Computed values

DFT-r2SCAN gives Mg4AuZn3 (R-3m) a computed band gap with spin-orbit coupling of 0.00 eV.
DFT-r2SCAN predicts that hexagonal Hf3Ir2Sn3 (P-62m) has a computed band gap with spin-orbit coupling of 0.00 eV.
DFT-HSE06 gives Rb3Ag2HgCl9 (P-3m1) a computed band gap with spin-orbit coupling of 0.00 eV.
DFT-r2SCAN predicts that Hf4CN2 (C2/m) has a computed band gap with spin-orbit coupling of 0.00 eV.
DFT-HSE06 gives BaPt2P2 (I4/mmm) a computed band gap with spin-orbit coupling of 0.00 eV.
DFT-r2SCAN predicts that orthorhombic Sc4ZnSnO (Cmcm) has a computed band gap with spin-orbit coupling of 0.00 eV.
DFT-r2SCAN predicts that orthorhombic Sc4GaBiN (Cmcm) has a computed band gap with spin-orbit coupling of 0.00 eV.
DFT-r2SCAN gives MgPt6Zn8 (R-3) a computed band gap with spin-orbit coupling of 0.00 eV.
r2SCAN+rVV10 predicts that monoclinic Cs2U2TiS6 (C2/m) has a computed band gap with spin-orbit coupling of 0.00 eV.
r2SCAN+rVV10 predicts that CuTe (P-3m1) has a computed band gap with spin-orbit coupling of 0.00 eV.
DFT-r2SCAN gives orthorhombic Cu2PtSi (Imm2) a computed band gap with spin-orbit coupling of 0.00 eV.
DFT-r2SCAN predicts that monoclinic VW2Al8 (C2/m) has a computed band gap with spin-orbit coupling of 0.00 eV.
DFT-r2SCAN predicts that rhombohedral Pt2AgZn (R-3m) has a computed band gap with spin-orbit coupling of 0.00 eV.
DFT-r2SCAN gives PtInGe (C2/m) a computed band gap with spin-orbit coupling of 0.00 eV.
DFT-HSE06 gives monoclinic Mg2TaNb3N6 (C2/m) a computed band gap with spin-orbit coupling of 0.00 eV.
DFT-r2SCAN gives tetragonal V2Fe2Au (P4/mbm) a computed band gap with spin-orbit coupling of 0.00 eV.